Calculated properties

| crystal | space group | system | functional | remark | result | lab value |
|---|---|---|---|---|---|---|
| PdNi3GeSi3 | R3 | Au_Pd, 1/4 substitution | r2SCAN+rVV10 | - | substitution energy E_sub 2.18 eV | - |
| BaZrN2 | P4/nmm | (100) surface, 8.3 Å film | HSE12s | - | VBM depth below vacuum 3.24 eV | - |
| HfZrS | Imm2 | - | PET-OMat-S (machine-learned potential) | - | Voigt–Reuss–Hill shear modulus 57.49 GPa; VRH-averaged elastic modulus E 148.9 GPa; ω_max(Γ) of the simulation cell 314.5 cm⁻¹; mixing energy relative to Hf2S and Zr2S in the P63/mmc structure 2.745 meV/atom; Voigt-Reuss-Hill Poisson ratio ν_VRH 0.295; polycrystalline longitudinal sound velocity 4.856 km s⁻¹ | - |
| Pt2PdB (110) surface | Cmcm | 9.7 Å slab | mBEEF | doubtful: it includes the strain energy of another functional's geometry | E_surf 1.62 J m-2 | - |
| BPSe4 | I-4 | (100) surface, 11.2 Å film | optB86b-vdW | - | VBM depth below vacuum 5.39 eV | - |
| HfIrCoGa | F-43m | - | GGA-PBEsol | - | volume 14.5 Å³ per atom | - |
| Sb6S2Te7 | P-1 | neutral S interstitial, 30-atom cell | rVV10 | - | maximum displacement of a host atom from its unrelaxed position 0.844 angstrom | - |
| FePt2Ni | C2/m | - | r²SCAN | - | magnetic moment 1.29 μB/atom | - |
| TiNbMoZn (110) surface | P4mm | 9.2 Å slab | GGA-PBEsol | - | E_surf 2.29 J m-2 | - |
| Ta5Ni8 (10-11) surface | R-3m | 4.1 Å slab | r2SCAN+rVV10 | - | E_surf 2.91 J m-2 | - |
| Zr4FeCu3 | P4/mmm | v_Cu× (site 1 of 2), 32-atom supercell, elemental reference states | r²SCAN | - | defect formation enthalpy ΔH_f 1.22 eV | - |
| Ga5AlN4P2 | P3 | v_P× (next to 4 Ga), 36-atom supercell, elemental reference states | HSE | doubtful: it includes the strain energy of another functional's geometry | defect formation enthalpy ΔH_f 2.73 eV | - |
| InGa3As3Bi | Cm | - | GGA-PBEsol | - | volume 26.1 Å³ per atom | - |
| V7Fe6 | R-3m | (10-11) surface, 8.0 Å film | GGA-PBEsol | doubtful | magnetic moment 0.30 μB/atom | - |
| LaCuAuGe2 | I-4m2 | (100) surface, 10.7 Å film | HSE | - | computed bandgap energy 0.00 eV | - |
| Ru2Rh3Pt4 | C2/m | - | GGA-PBEsol | - | computed bandgap energy 0.00 eV | - |
| Ba2MgGa4Al3 | C222 | Pb_Ga (site 3 of 3), 1/12 substitution | DFT-LDA | - | DOS within ~0.4 eV of E_F 0.312 states/eV per atom | - |
| MgTi5N6 | C2/m | - | r²SCAN | - | lattice constant a 5.188 angstrom; cell length b 8.976 angstrom; lattice parameter c 5.192 angstrom; crystallographic density D_x 5.067 g/cm3; average distance from each atom to its closest neighbor 2.106 angstrom; ∠(a, c) of the conventional cell 109.5 degrees | - |
| TiS2 | I41/amd | - | HSE | - | computed largest E_g near the Fermi energy 0.217 eV; computed occupied-unoccupied gap 0.217 eV | TiS2 (P-3m1): band gap = 0.2 eV (approximate, degenerate semiconductor) |
| SrAgBi (110) surface | F-43m | 12.5 Å slab | HISS+SOC | - | E_vac − E_CBM 3.21 eV | - |
| MgSc4Zr (110) surface | P4/mmm | 11.3 Å slab | r²SCAN | - | E_surf 1.22 J m-2 | - |
| AuIn2 | Fm-3m | Li_Au, 1/8 substitution | HSE | doubtful: it includes the strain energy of another functional's geometry | substitution energy E_sub 0.69 eV | - |
| SbSBr | Pnma | S_Sb×, 24-atom supercell, elemental reference states | rVV10 | - | defect formation enthalpy ΔH_f 1.98 eV | - |
| NiCu | I41/amd | - | AM05 | doubtful: it includes the strain energy of another functional's geometry | formation enthalpy 0.05 eV/atom | - |
| Pb5SnS5Te | Cm | neutral Pb vacancy (site 1 of 5), 36-atom cell, from the pure elements | rev-vdW-DF2 | doubtful: it includes the strain energy of another functional's geometry | defect formation enthalpy ΔH_f 2.37 eV | - |
| FrMnBr3 (10-10) surface | P63/mmc | 19.8 Å slab | r2SCAN+rVV10 | not the ground state | maximum atom-resolved spin moment 4.610 μB | - |
| AgCu2GaS4 | Pmn21 | Zn_Ga, 1/4 substitution | r²SCAN | - | DOS within ~0.4 eV of E_F 0.670 states/eV per atom | - |
| SrAl | - | thin film exposing the (11-20) face, ≈9 Å thick, Al → Sn substitution at the outermost Al sites | DFT-LDA | - | work function 3.49 eV | - |
| NbVW2Si2C6 | Cm | - | r²SCAN | - | mean interatomic distance between niobium and its 4 nearest neighbouring atoms 2.071 angstrom; mean interatomic distance between vanadium and its 4 nearest neighbouring atoms 1.940 angstrom | - |
| CrMn2Si | P4/mmm | v_Cr×, supercell of 32 atoms | optB86b-vdW | doubtful | DOS within ~0.4 eV of E_F 0.941 states/eV per atom; spin polarization ratio near the Fermi energy -25.07 %; total spin moment per cell 4.942 μB; maximum atom-resolved spin moment 0.959 μB | - |
| Na$_{5}$PuO$_{6}$ | C2/m | neutral Pu-on-Na antisite defect (site 2 of 3), 36-atom supercell | LDA+U | - | total spin moment per cell 10 μB; maximum atom-resolved spin moment 3.109 μB | - |
| Cu2GaAsSe4 (100) surface | I-42m | 14.2 Å slab | HSE | - | VBM depth below vacuum 4.83 eV | - |